Simulation summary

With DFT (LDA), we obtain for a neutral Al interstitial in Ga3Al3N5P (space group P3m1) (36-atom cell) a density of states within about 0.4 eV of the Fermi level of 0.099 states/eV per atom.
Calculations on a two-dimensional crystal of CdGeI<sub>4</sub> (space group Pm, no. 6) (layer count 3) with HSE06@PBE yield a computed smallest direct gap of 3.073 eV.
With DFT-PBE, we obtain for neutral Si<sub>i</sub> in Si<sub>3</sub>Ge<sub>5</sub> (space group P-43m, no. 215) (supercell of 32 atoms) a computed widest gap near the Fermi level of 0.270 eV and a computed gap between filled and empty levels of 0.000 eV.
With PET-OMat-S (machine-learned potential), we obtain for ZnSnN<sub>2</sub> (zinc tin nitride) (space group R3m, no. 160) a formation energy of 0.08 eV/atom.